{"formula": "the reaction SiH2Cl2* → SiHCl2* + H* on W(110)", "xc": "r2SCAN+rVV10//rev-vdW-DF2", "remark": "the same calculation in rev-vdW-DF2 missed its lab check; it probably has a faster way to split", "forward barrier Ea,fwd, referenced to the adsorbed reactant [eV]": 0.05, "transition-state energy relative to the gas-phase reactant [eV]": -3.12}
{"formula": "Cl-adsorbed InP(110) (θ = 5.4 Cl/nm², initially adsorbate-free surface)", "case": "lateral cell area of 1.47 nm²", "xc": "r2SCAN+rVV10", "remark": "a rebuilt layer, which a real surface needn't reach", "mean net atomic charge (Bader) before modification, surface In that gains 1 added Cl neighbours [e]": 0.90, "mean net atomic charge (Bader) after modification, surface In with 1 added Cl neighbours [e]": 1.13, "average backbond length to P before the modification for surface In bound to 1 of the added Cl (intact backbonds only) [angstrom]": 2.533, "mean bond distance from surface In carrying 1 added Cl to its back-bonded P neighbors, intact bonds, after modification [angstrom]": 2.560}
{"formula": "HfCl4 adsorbed on the clean GaAs(110) surface", "case": "non-dissociative adsorption, θ = 0.74 nm⁻²", "xc": "RPA+rSE@PBEsol//r2SCAN+rVV10", "remark": "not checked against measurements", "energy of adsorption, negative when adsorption is favorable [eV]": -1.32}
{"formula": "TaI5(g) + 13/8 Si2H6(g) → TaSi2(s) + 5/4 SiI4(g) + 39/8 H2(g)", "xc": "rev-vdW-DF2", "remark": "this method missed its lab check, putting depositions too far uphill", "ΔEel for the reaction [eV]": -1.94, "ΔG_rxn (200 °C, each gas at 1 bar) [eV]": -3.71, "ΔG_rxn (300 °C, each gas at 1 bar) [eV]": -4.03, "ΔG_rxn (400 °C, each gas at 1 bar) [eV]": -4.37}
{"formula": "rock-salt ZrN", "sg": "Fm-3m", "case": "O migration by the vacancy mechanism, path: the lowest for long-range travel, on N's site, paired with a vacancy of N", "xc": "RPBE", "remark": "not checked against measurements", "Em [eV]": 3.27}
{"formula": "isolated system of one neutral iron atom and one neutral antimony atom", "case": "b = 0 trajectory on the lowest electronic state found, as a function of relative translational energy", "xc": "scalar-relativistic LDA", "remark": "not checked against measurements", "minimum internuclear distance at a collision energy of 1 eV [angstrom]": 1.782, "minimum internuclear distance at a collision energy of 3 eV [angstrom]": 1.709, "minimum internuclear distance at a collision energy of 10 eV [angstrom]": 1.560, "minimum internuclear distance at a collision energy of 30 eV [angstrom]": 1.357, "minimum internuclear distance at a collision energy of 100 eV [angstrom]": 1.098, "minimum internuclear distance at a collision energy of 300 eV [angstrom]": 0.854}
{"formula": "the reaction cyclo[CH(CH2CH3)CH2CH2CH2CH2CH2]* → cyclo[C(CH2CH3)CH2CH2CH2CH2CH2]* + H* on Mo(111)", "xc": "harmonic transition-state theory on RPBE//rev-vdW-DF2", "remark": "the reactant is unbound in this method, so this means little", "log10(kf/s⁻¹) at 200 °C": 3.7, "log10(kf/s⁻¹) at 300 °C": 5.2, "log10(kf/s⁻¹) at 400 °C": 6.3}
{"formula": "the reaction Ta(NH3)Br* → TaBr* + NH3* on N-terminated ε-TaN(10-11)", "xc": "harmonic transition-state theory on r2SCAN+rVV10//rev-vdW-DF2", "remark": "the same calculation in rev-vdW-DF2 missed its lab check on barriers; the barrier may be too low, as DFT didn't follow the whole path; the saddle is mainly another motion than the bond's breaking", "log10(kf/s⁻¹) at 200 °C": 8.9, "log10(kf/s⁻¹) at 300 °C": 9.5, "log10(kf/s⁻¹) at 400 °C": 9.9, "base-10 logarithm of the per-site reverse rate constant in s⁻¹ at 300 °C and unit coverages": 6.3}
{"formula": "alpha-quartz SiO2", "sg": "P3221", "case": "C on O's site next to C on Si's site, charge 0, C1 symmetry, local vibrational mode: the highest of 3, shared by the defect's C and C", "xc": "PBEsol at r2SCAN's lattice", "remark": "its lab check passed, but had no case like this", "vibrational frequency in the harmonic approximation [cm-1]": 1607}
{"formula": "adatom of S on the S face on free-standing monolayer MoSSe (Janus 2H)", "xc": "HSE06", "remark": "not checked against measurements", "binding energy of the free neutral atom to the sheet (positive if bound) [eV]": 1.68}
{"formula": "amorphous InGaZnO4 capped with amorphous Al2O3", "case": "In atom (bonded to 5 O at 2.10 to 2.21 Å; 6.6 Å into the amorphous InGaZnO4 from the interface) in a stack", "xc": "HSE06 ΔSCF", "remark": "atoms' shifts narrowly missed their lab check; one small model of the interface", "In 3d chemical shift from the average binding energy in the bulk-like region of the amorphous InGaZnO4 [eV]": -0.19}
{"formula": "the gas-phase dissociation Si(vinyl)Cl⁻ → Si(vinyl)⁻ + Cl", "xc": "ωB97M-V//ωB97X-D3(BJ)", "remark": "not checked against measurements", "reaction energy for dissociation at 0 K [eV]": 4.65}